The vacancy-Si pair (VN–SiAl) in wurtzite aluminum nitride in P6_3mc (charge -1, spin 1/2, about Cs symmetry, nucleus: Al with 3 N at 2.00 to 2.01 Å, with the most spin) was studied in PBEsol on HSE06 geometries, where its ²⁷Al nuclear quadrupole coupling constant (NQCC) equals 5.42 MHz and its ∫(ρ↑ − ρ↓) dV over the atom's Voronoi cell equals 0.188 electrons.
Within DD-PBE0 on HSE06 geometries, substitutional Bi on the Al site in alpha-Al2O3 (charge +1, spin 1/2, about C3 symmetry, nucleus: Al with 6 O at 1.80 to 1.98 Å, 2.96 Å from the atom with the most spin, mean of 3 alike) is found to have a ²⁷Al nuclear quadrupole coupling constant (NQCC) of -3.71 MHz and a ∫(ρ↑ − ρ↓) dV over the atom's Voronoi cell of -0.002 electrons.